With PBEsol + Landauer transport, we obtain for the Ti-doped Σ9 (114)[1-10] symmetric tilt grain boundary in bcc W (taking the place of tungsten atoms, 1.17 solute atoms per square nanometre) (remark: the same calculation in r2SCAN missed its lab check on pure metals' clean boundaries; may not be converged) a solute contribution to the specific grain boundary resistance of 0 fΩ m², an areal resistance of 1.22 fΩ m², an average electron reflection coefficient of 53.8 % and a Landauer conductance per unit area of 0.4403 ×10¹⁵ S/m².